{"formula": "rutile GeO2", "sg": "P42/mnm", "case": "Al on Ge's site next to a vacancy of O, charge 0, spin 1/2, about C2v symmetry, nucleus: Ge with 5 O at 1.83 to 1.90 Å, with the most spin, mean of 2 alike", "xc": "r²SCAN on HSE06 geometries", "remark": "this charge is never the stable one", "⁷³Ge quadrupolar coupling constant [MHz]": 17.4, "N↑ − N↓ in the atom's Voronoi cell [electrons]": 0.226}
{"formula": "sapphire (Al2O3)", "case": "Ge–Zn complex (Ge_Al–Zn_Al), charge +1, spin 1/2, about C1 symmetry, nucleus: Ge with 6 O at 1.81 to 1.96 Å, part of the defect, 3.22 Å from the atom with the most spin", "xc": "HSE06", "⁷³Ge quadrupolar coupling constant [MHz]": 14.3, "ηQ": 0.80, "N↑ − N↓ in the atom's Voronoi cell [electrons]": 0.000}